DFT results

| crystal | symmetry | case | method | remark | ω_max(Γ) [cm-1] |
|---|---|---|---|---|---|
| PbHgSSe | P6₃mc | at a pressure of 1 GPa | rVV10 | without LO-TO splitting | 203 |
| BiAsSe₃ | R3m | - | r2SCAN+D3(BJ) | without LO-TO splitting | 221 |
| PtPd3 | Pm-3m | on the lattice of PtNi3 | HSE | without LO-TO splitting | 313 |
| MgHgS₂ | P-4m2 | - | PET-OMAD-S (machine-learned potential) | without LO-TO splitting | 346 |
| YAg₃Ge | P4mm | - | GGA-PBEsol | without LO-TO splitting | 235 |
| ZrOsIrAl | F-43m | - | PET-OMAD-S (machine-learned potential) | without LO-TO splitting | 284 |
| Ca₄BiTe₂Br | I4/mmm | at a pressure of 2 GPa | PBEsol0 | without LO-TO splitting | 202 |
| LuScB₂O₆ | R-3 | under uniaxial strain of +1% in the [0001] direction | GGA-PBEsol | without LO-TO splitting | 1228 |